First-principles data

Q: What does optB86b-vdW+U give for the (001) rutile VO2 surface (P4_2/mnm) (7.1 Å slab) (remark: doubtful)?
A: The valence band maximum below the vacuum level is 5.5 eV.

Q: What does optB88-vdW give for the (0001) α-Ti surface (P6_3/mmc) (20.4 Å slab) (remark: doubtful: it includes the strain energy of another functional's geometry)?
A: The surface energy γ is 2.1 J m⁻².
When Ti (P63/mmc) is measured, the mean surface energy is 1.7 J/m².

Task: estimate the DFT (PBEsol) result for ZrCr3Al2C2 (P3m1).
Answer: lattice parameter a 2.932 angstrom and lattice constant c 13.09 angstrom

Q: What does DFT (PBE) give for ordered LuSe0.75S0.25 (Pm-3m)?
A: The bulk modulus B is 88 GPa.